Simulation summary

Within r²SCAN, orthorhombic BaSi6ON8 [Imm2] is found to have an α_e of 3.00, a polaron binding energy for electrons of 168 meV, an electron polaron mass of 1.9 m0, a hole Fröhlich coupling constant of 4.53, a binding energy E_pol of a hole polaron of 262 meV and an averaged LO-phonon energy E_LO of 54 meV.
Within r²SCAN, SrZnOS [P63mc] (at 300 K) is found to have an a-axis phonon thermal conductivity κ_ph of 6.1 W m⁻¹ K⁻¹, a lattice thermal conductivity along the b axis of 6.1 W m⁻¹ K⁻¹ and a κ_lat (c axis) of 5.2 W m⁻¹ K⁻¹.
Electrons in AgCu2SbSe4 [I-42m] was studied in r2SCAN + SOC (remark: The undoped crystal's own electrons and holes change the coefficient by 10 μV/K or more up to 10²⁰ per cm³ at 300 K, up to 10²⁰ at 600 K and up to 10²¹ at 900 K, and the second set's often at heavier doping and lower temperature too. Those values, of which some even have their sign reversed, hang on the overlap, and on giving electrons and holes the same relaxation time. r2SCAN can close a real gap), where its peak relaxation-time-normalized power factor at 300 K equals 4.1 ×10¹⁰ W/(m K² s), its peak relaxation-time-normalized power factor at 600 K equals 12 ×10¹⁰ W/(m K² s) and its peak relaxation-time-normalized power factor at 900 K equals 17 ×10¹⁰ W/(m K² s).
RhOF [Pmmn] (at 300 K) was studied in r2SCAN+rVV10, where its v_median of heat carriers along the axis of largest κ equals 3.5 km/s and its median relaxation time τ of the heat carriers in the direction of maximum thermal conductivity equals 20 ps.
BaBAsO5 [P3121] was studied in r²SCAN, where its ε(0) equals 9.
Conduction-band electrons in cubic Ca3SiO [Pm-3m] was studied in HSE06 + SOC, where its S (900 K, doping 1e+18 cm⁻³) equals -47 uV/K, its S (900 K, doping 1e+19 cm⁻³) equals -277 uV/K and its S (900 K, doping 1e+20 cm⁻³) equals -145 uV/K.
Within r2SCAN+U, rhombohedral MgCrF6 [R-3] is found to have a dω/dP of the highest-frequency phonon of -0.2 cm-1/GPa, a mode Grüneisen parameter of the highest-frequency phonon of -0.01, a lowest Grüneisen parameter among modes from 50 cm-1 upward of -0.01 and a bulk modulus of 24 GPa.
monoclinic scandium(III) sulfide [C2/m] was studied in HSE06 + SOC, where its intrinsic thermopower along the most conductive direction at 900 K equals -396 uV/K, its thermoelectric power of the undoped crystal along its second-best conducting axis at 900 K equals -336 uV/K and its intrinsic S at T = 900 K along the principal axis with the smallest σ equals -161 uV/K.